an O vacancy in amorphous In-Hf-Zn oxide (In:Hf:Zn = 3:1:2), mean over sites; HSE06 (remark: a learned potential made the glass; not checked against measurements; the RPA puts such levels lower in energy; some of its traps are shallow in r2SCAN, and may ionise in a larger cell; leaves out sites that trap nothing; at some sites another trap is over 1 eV lower); transition level below conduction band (+2/0): -0.31 eV; transition level below conduction band (+2/0, after any downhill hop at each charge): -0.40 eV; transition level below conduction band (+2/0, with both charges kept at one site): 0.10 eV
CHCHCCHO* → CHCHCCO* + H* on Ir(100); rev-vdW-DF2; C-H distance in the transition state (breaking bond): 1.58 Å; magnitude of the transition state's imaginary frequency (rigid slab): 391 cm-1; net Bader charge on the adsorbate in the transition state: -0.48 e; zero-point correction to the forward barrier: -0.20 eV
non-crystalline In–Ga–Zn oxide with [In]:[Ga]:[Zn] = 1:2:1, O atom (bonded to 1 In and 2 Ga at 1.82 to 2.10 Å) (the 3rd highest in coupling of 3 such), no defects, quench #5; r²SCAN (remark: such values missed their lab check; a learned potential made the glass); quadrupole coupling C_Q of ¹⁷O: 3.90 MHz; field-gradient asymmetry η: 0.66
cristobalite-like germanium(IV) selenide (I-42d, No. 122), Pd_Ge, dopant-favourable growth limit, (Δμ_Pd, Δμ_Ge) = (-0.69, -0.63) eV with respect to the elements; r2SCAN+rVV10 with HSE06 band edges (remark: the defect may not keep this charge in a larger cell; an unsure finite-size correction; not checked against measurements); formation energy with Fermi level at valence band top (charge +4): 2.46 eV
exchange reaction Co(CH2CHCH2)(CO)3(g) + SiCl4(g) → CoCl(CO)3(g) + SiCl3CH2CHCH2(g); PBE0-D3(BJ)//ωB97X-D3(BJ) (remark: not checked against measurements); transition-state enthalpy at 298 K (relative to the separated reactants, singlet path, step 1 of 2): 159.9 kJ/mol
amorphous SiO2 with 4.1 OH per nm², band of the scissor of CH2 bonded to two C (mixed with the antisymmetric deformation of CH3 bonded to C; one mode per cell) at the reacting site after the step O-H* + O-Si(nPr)Cl2* → (O)2Si(nPr)Cl* + HCl (earlier: Si(nPr)Cl3 binds at O-H and loses Cl as HCl), 1.5 nm² cell; r2SCAN+rVV10 (remark: one small patch, and a learned potential made the glass; the product may have lower forms); share of the named motion in the band: 65 %
amorphous indium-gallium oxide (1:2 In:Ga), O atom (bonded to 2 In and 1 Ga at 1.81 to 2.20 Å), no defects, quench #6; HSE06 on r2SCAN geometries (remark: such values missed their lab check; a learned potential made the glass); quadrupole coupling C_Q of ¹⁷O: 5.82 MHz
Ag (Fm-3m), Nb migration by the vacancy mechanism, path: the lowest for long-range travel, on Ag's site, paired with a vacancy of Ag; r²SCAN (remark: a rival form or path lies close; the same calculation in PBEsol missed its lab check); lowest principal value of the saddle's elastic dipole less the ground state's orientation average (positive if it expands the crystal): -2.7 eV; middle principal value of the saddle's elastic dipole less the ground state's orientation average (positive if it expands the crystal): 0.9 eV; highest principal value of the saddle's elastic dipole less the ground state's orientation average (positive if it expands the crystal): 5.3 eV
non-crystalline In–Ga–Zn oxide with [In]:[Ga]:[Zn] = 3:1:1, O atom (bonded to 3 In and 1 Zn; 3.95 Å from the defect) at an O vacancy holding one H (charge +1; as H on metal; the missing O was bonded to 3 In and 1 Zn; nearest metals In at 2.1 Å, In at 2.2 Å, Zn at 2.2 Å, In at 2.4 Å and Ga at 2.9 Å); LAK on r2SCAN geometries (remark: such values missed their lab check; a learned potential made the glass); quadrupole coupling C_Q of ¹⁷O: -1.05 MHz
amorphous Ga-Zn oxide (Ga:Zn = 5:1), O atom (bonded to 2 Ga and 1 Zn; 3.57 Å from the defect) at an O vacancy holding two H (charge +2; as one H on metal and a hydroxyl; the missing O was bonded to 3 Ga; nearest metals Ga at 1.9 Å, Ga at 2.0 Å, Ga at 2.1 Å, Zn at 3.0 Å and Ga at 3.1 Å); LAK on r2SCAN geometries (remark: such values missed their lab check; a learned potential made the glass); quadrupole coupling C_Q of ¹⁷O: 5.33 MHz
NiCp2 adsorbed on bare TiN(100), molecular adsorption, coverage 0.86 nm⁻²; rev-vdW-DF2 (remark: the same calculation in r2SCAN+rVV10 missed its lab check; partly dissociated, with a bond stretched by over 18%; at best metastable, as a reacted form is lower in r2SCAN+rVV10); adsorption energy (negative if bound): -2.05 eV
interstitial Zr inside the layer in free-standing monolayer ZrNCl (β); r2SCAN+rVV10 (remark: the same atoms are lower as another defect; such values missed their lab check); transition level above valence band (+1/0): 1.64 eV; transition level below conduction band (+1/0): 0.55 eV; transition level relative to the vacuum level (+1/0): -5.31 eV
isolated Co_ad on Cu(110) (biaxial tension, ε = 3%); r2SCAN+rVV10 (remark: not checked against measurements; the adatom is metastable, as it's lower once it enters or rearranges the surface); hopping diffusion barrier in the easiest direction: 0.322 eV; hopping diffusion barrier in the second easiest direction: 1.411 eV; barrier for exchange with a surface atom: 0.367 eV
otherwise H-covered Si(001)-2×1, band of the Si-Si stretch of SiH3 bonded to Si (mixed with the motion of the slab's own bonds; one mode per cell) at the reacting site after the step SiH3CH3(g) → SiH3* + CH3* (at the two atoms of one dimer (bare Si and bare Si)), 2.4 nm² cell; rev-vdW-DF2 (remark: the product may have lower forms); mean length of the stretching bonds: 2.346 Å
AbC BcA-stacked parallel CdCl2 bilayer, stacking listed bottom to top, anions in uppercase; optB86b-vdW (remark: not checked against measurements); calculated band gap: 3.70 eV
Al3InAs4 (P-43m, No. 215), Se_As, ordered alloy; r2SCAN with HSE06 band edges + a hydrogenic model with r2SCAN's band mass (remark: this method missed its lab check); transition level above valence band (+1/0): 2.10 eV; transition level below conduction band (+1/0): 0.05 eV
am-Ga2O3, O atom (bonded to 3 Ga at 1.83 to 2.04 Å), no defects, quench #8; r²SCAN (remark: such values missed their lab check; a learned potential made the glass); quadrupole coupling C_Q of ¹⁷O: 5.35 MHz; field-gradient asymmetry η: 0.43
Ru(10-10) surface carrying 2.2 adsorbed iodine atoms per nm², with no termination before adsorption, lateral cell area of 0.92 nm²; RPBE//r2SCAN+rVV10 (remark: r2SCAN+rVV10 missed its lab check on level shifts; r2SCAN+rVV10's magnetism here may be an artefact); work function: 4.55 eV; change in work function from the unmodified surface: -0.02 eV
amorphous SiBCN (hydrogen content 8 at.%, cell composition Si28B24N54C8H10), reaction Si-C + CH3OH → Si-OCH3 + H-C of one molecule with one Si-C bond, one bond selected for low E_TS, r = 1.93 Å, θ(Si–C–X) = 95°/112°/129°, nearest neighbors of attacked Si: 3 N and 1 C, of leaving C: 2 B and 2 Si; rev-vdW-DF2 on r2SCAN+rVV10 geometries (remark: the same calculation in r2SCAN+rVV10 missed its lab check on reaction energies; the glass is a bond-switching model; other bonds change too; this glass's gap and easiest reactions may be those of defects); reaction energy (from the free gas and the empty glass, negative if favourable): 0.08 eV
attack of aqueous F⁻, accompanied by NH4⁺, on SiGe (modeled by the SiH2(GeH3)-GeH3 cluster) with rupture of the Si–Ge bond, 3 additional explicit water molecules, 1 M preassociated etchant, associative pathway; LC-ωPBE-D3(BJ)/SMD//B3LYP-D4 (remark: this method missed its lab check; no saddle was found, so a constrained structure stands in for it; in ωB97M-V/SMD it lies below a neighboring minimum, so is no barrier from that side); Gibbs energy of the second transition state relative to the separated reactants (Si-Ge breaks, 25 °C): 91.8 kJ/mol
Co(CO)4(ads) → Co(CO)3(ads) + CO(ads) on CoSi(100) (Co/Si termination, Co precoverage 20.5 nm⁻²), simulation cell of 1.17 nm² in the surface plane; harmonic transition-state theory on r2SCAN+rVV10//rev-vdW-DF2 (remark: the same calculation in rev-vdW-DF2 missed its lab check on clean surfaces' barriers; the energy of spin polarization is rev-vdW-DF2's; the slab's lower magnetic state isn't used; may be too fast, as any rise to the separated fragments isn't counted); log10 of the reaction probability per collision from the gas (300 °C): 0.0
titanium monosilicide (TiSi) (Pnma, No. 62), vacancy-mediated migration of La, on the Si site, paired with a V_Si, axes b < c < a; PBEsol on r2SCAN geometries (remark: not checked against measurements; activation energies built on it missed their lab check); migration barrier (along [010]): 2.97 eV; upper bound on the migration barrier (within the (100) plane): 4.53 eV; upper bound on the migration barrier (in all three dimensions): 4.56 eV; top of the highest hop in which the guest moves (above the lowest guest-vacancy pair): 2.97 eV
amorphous indium-gallium oxide (1:5 In:Ga), Ga atom (neighbours O at 1.83, 1.90, 2.12 and 2.23 Å; H at 1.58 Å; nearest metal Ga at 2.86 Å; 1.58 Å from the defect) at an O vacancy holding one H (charge +1; as H on metal; the missing O was bonded to 3 Ga; nearest metals Ga at 2.0 Å, Ga at 2.1 Å, Ga at 2.2 Å, In at 3.5 Å and In at 3.7 Å); HSE06 on r2SCAN geometries (remark: such values missed their lab check; a learned potential made the glass); quadrupole coupling C_Q of ⁷¹Ga: 32.1 MHz; field-gradient asymmetry η: 0.23
nitrided SiO2 on the (0001) and (000-1) faces of 4H-SiC, Si atom (bonded to 2 O at 1.64 Å, 1 C at 1.86 Å and 1 Si at 2.53 Å; 1.5 Å from the defect's centre; 1.0 Å into the amorphous SiO2 from the interface at the C face (000-1) of 4H-SiC) at an O vacancy (charge 0; 1.5 Å into the amorphous SiO2 from the interface at the C face (000-1) of 4H-SiC) in a stack; r2SCAN ΔSCF on HSE06 geometries (remark: atoms' shifts narrowly missed their lab check; one small model of the interface; the frozen core made Si's shifts 12% too large in test molecules; includes this model's interface dipole); core-level Si 2p binding-energy shift (relative to the mean line inside the 4H-SiC without the defect): 1.15 eV